{"formula": "SrPd", "sg": "Cmcm", "xc": "DFT-r2SCAN", "average Bader volume of Sr [Å3]": 20.9, "average Bader volume of Pd [Å3]": 33.4}
{"formula": "Ag2AuSiSe4", "sg": "I-42m", "xc": "r2SCAN+rVV10", "average Bader volume of Ag [Å3]": 22.5, "average Bader volume of Au [Å3]": 26.5, "average Bader volume of Si [Å3]": 8.9, "average Bader volume of Se [Å3]": 28.7}
{"formula": "K₂TlCeBr₆", "sg": "P2₁/c, monoclinic", "xc": "r2SCAN+U", "average Bader volume of K [Å3]": 23.4, "average Bader volume of Tl [Å3]": 33.3, "average Bader volume of Ce [Å3]": 21.0, "average Bader volume of Br [Å3]": 45.1}
{"formula": "Ca2Ge", "sg": "Fm-3m", "xc": "DFT-r2SCAN", "average Bader volume of Ca [Å3]": 17.2, "average Bader volume of Ge [Å3]": 57.9}